Computed values

2H-CuO2Sc / PBEsol+U / lowest optical phonon at the zone centre (negative if imaginary) 45.75 cm⁻¹ / mean electronic relative permittivity 5.261 / long-wavelength refractive index (mean over directions) 2.294 / birefringence (extraordinary less ordinary index) -0.103
Ba3Bi2FeO9 in P-3m1, No. 164, 3 GPa / PBEsol / lowest optical phonon at the zone centre (negative if imaginary) 20.55 cm⁻¹
SrPtZn2Ga in Imm2 / HSE06 / lowest optical phonon at the zone centre (negative if imaginary) 71.90 cm⁻¹
HfRu3Zr2 in P4/mmm, No. 123, ε_[001] = -3%, uniaxial / r2SCAN / lowest optical phonon at the zone centre (negative if imaginary) 80.18 cm⁻¹